Computed values

At the HSE06 on r²SCAN geometries level, an In atom (bonded to 5 O; 2.57 Å from the defect) at an O vacancy (charge +2; the missing O was bonded to 3 In; nearest metals In at 2.5 Å, In at 2.6 Å, In at 2.9 Å, Ga at 3.1 Å and In at 3.2 Å) in amorphous In-Ga-O with In:Ga = 3:1 (remark: such values missed their lab check, which had only other elements; a learned potential made the glass; includes a lasting rearrangement of the glass) shows a ¹¹⁵In NQCC (C_Q) of 124 MHz. According to DFT (r2SCAN), an In atom (neighbours O at 2.10, 2.14, 2.14 and 2.18 Å; H at 1.90 Å; nearest metal Ga at 3.20 Å; 1.9 Å from the defect) at interstitial H (charge -1; as H on metal; nearest metals In at 1.9 Å, In at 2.1 Å, Ga at 2.8 Å, In at 3.0 Å and Ga at 3.0 Å) in non-crystalline In–Ga–Zn oxide with [In]:[Ga]:[Zn] = 1:4:1 (remark: such values missed their lab check, which had only other elements; a learned potential made the glass; usually not the lowest form at this charge) has a ¹¹⁵In NQCC (C_Q) of 220 MHz and an electric field gradient asymmetry parameter of 0.31.